Simulation summary

In6 S1 Se3 Te2 (P3m1), substitutional Pb impurity at the In site (Pb_In) (site 6 of 6), 1 of 18 replaced by MACE-MPA-0+D3(BJ) (machine-learned potential) → ΔE_sub 0.69 eV
D019 Mg3Y, substitutional Mn impurity at the Mg site (Mn_Mg), 1 of 18 replaced by r2SCAN → ΔE_sub 0.37 eV
lithium platinum silicide Li4Pt3Si (R32), substitutional Bi impurity at the Si site (Bi_Si), 1 of 4 replaced by MS0 (remark: doubtful: it includes the strain energy of another functional's geometry) → ΔE_sub 2.52 eV
Ge1 O4 Ti1 (Pmmm), substitutional Hf impurity at the Ti site (Hf_Ti) (site 1 of 2), 1 of 8 replaced by HSE06 → ΔE_sub -0.50 eV